[HSE06] ScZrIrPtSb2 in R3m: magnetic moment per atom = 0.00 Bohr magnetons per atom
[PBEsol] Rh5Ge4 in R3: magnetic moment per atom = 0.00 Bohr magnetons per atom
[r2SCAN] FeAuB in Cmcm: magnetic moment per atom = 0.00 Bohr magnetons per atom
[r2SCAN] Re5CN2 in P-6m2: magnetic moment per atom = 0.00 Bohr magnetons per atom